First-principles data

the gas-phase reaction CH3CH2SH + Si(O)(OSiH3)3 → CH2CH2SH + Si(OH)(OSiH3)3, second reactant: a molecular model of a non-bridging oxygen, which is an Si-O radical; surface modeled: silica / PW6B95-D3(BJ)//ωB97X-D3(BJ) (remark: not checked against measurements) / doublet TS enthalpy relative to isolated reactants (T = 298 K): -26.2 kJ/mol
gas-phase reaction Be(OtBu)2 → Be(OH)(OtBu) + Me2C=CH2 / CCSD(T)//PBE0-D3(BJ) (remark: not checked against measurements) / ΔH‡ (298 K), one step: 263.8 kJ/mol
the gas-phase reaction Rh(iPr-amd)(chd) + NH3 → Rh(NH2)(chd) + HiPr-amd, chd: 1,3-cyclohexadiene, iPr-amd: N,N'-diisopropylacetamidinato / ωB97M(2)//PBE0-D3(BJ) (remark: not checked against measurements; the saddle lies below the separated products; the barrier from the reactants' complex may be much higher) / ΔH^‡ at 298 K for one step, referenced to isolated reactants: 14.4 kJ/mol
gas-phase reaction GaH3 + H2O → GaH2(OH) + H2 / ωB97M-V//PBE0-D3(BJ) (remark: not checked against measurements; the barrier from the reactants' complex may be much higher) / ΔH^‡ at 298 K for one step, referenced to isolated reactants: 47.1 kJ/mol / ΔG‡ (298 K, 1 bar), one step, relative to separated reactants: 86 kJ/mol / ΔG‡ (500 K, 1 bar), one step, relative to separated reactants: 112 kJ/mol / ΔG‡ (700 K, 1 bar), one step, relative to separated reactants: 138 kJ/mol
gas-phase reaction Ge2H6 + NH3 → GeH2(GeH3)(NH2) + H2 / r2SCAN-D4//PBE0-D3(BJ) (remark: not checked against measurements; the barrier from the reactants' complex may be much higher) / ΔH^‡ at 298 K for one step, referenced to isolated reactants: 187.0 kJ/mol
vapor-phase conversion of RhCl(CO)$_{2}$ into RhH(NH$_{2}$)Cl(CO)$_{2}$ via NH$_{3}$ oxidative addition / PBE0-D3(BJ)//ωB97X-D3(BJ) (remark: the same calculation in ωB97M-V missed its lab check on activation energies) / Δ‡H at 298 K (singlet PES, referenced to separated reactants): 52.7 kJ/mol
gas-phase reaction between MoBr$_{4}$ and SiH$_{3}$ yielding MoBr$_{3}$ and SiH$_{3}$Br by abstraction / r2SCAN-D4//ωB97X-D3(BJ) (remark: the same calculation in ωB97M-V missed its lab check on activation energies) / activation enthalpy ΔH‡ at 298 K (quartet pathway, relative to isolated reactants): -37.9 kJ/mol
gas-phase reaction HfCp(NMe2)3 + H2O → Hf(NMe2)3(OH) + CpH / ωB97M(2)//PBE0-D3(BJ) (remark: not checked against measurements; the barrier from the reactants' complex may be much higher) / ΔH^‡ at 298 K for one step, referenced to isolated reactants: 79.0 kJ/mol
gas-phase reaction GaCl2(NEt2) → GaCl2(NHEt) + C2H4 / ωB97M(2)//PBE0-D3(BJ) (remark: not checked against measurements) / ΔH‡ (298 K), one step: 306.3 kJ/mol
gas-phase reaction Nb(NtBu)H(NEt2)2 → Nb(NtBu)(NEt2) + HNEt2 / r2SCAN-D4//PBE0-D3(BJ) (remark: not checked against measurements; the saddle lies below the separated products; the products need a change of spin) / ΔH‡ (298 K), one step: 215.1 kJ/mol
the gas-phase reaction Mo(thd)3 + H2 → MoH(thd)2 + Hthd, thd: 2,2,6,6-tetramethyl-3,5-heptanedionato / r2SCAN-D4//PBE0-D3(BJ) (remark: not checked against measurements; the saddle lies below the separated products; oxidative addition wasn't searched) / ΔH^‡ at 298 K for one step, referenced to isolated reactants: 132.6 kJ/mol
gas-phase reaction SiH3(StBu) → SiH2 + tBuSH / ωB97M-V//PBE0-D3(BJ) (remark: not checked against measurements; the saddle lies below the separated products) / ΔH‡ (298 K), one step: 256.9 kJ/mol / single-step barrier height in Gibbs free energy at 298 K and 1 bar: 256 kJ/mol / single-step barrier height in Gibbs free energy at 500 K and 1 bar: 256 kJ/mol / single-step barrier height in Gibbs free energy at 700 K and 1 bar: 255 kJ/mol